Computed values

Crystal; Symmetry; Theory; Remark; Result
NbZr15O32; I222; DFT (r2SCAN); -; volume per atom 11 Å^3/atom
Tm2PbSe4; I-42d; r2SCAN+rVV10; 4f moments left out; total magnetic moment per atom 0.0 μB/atom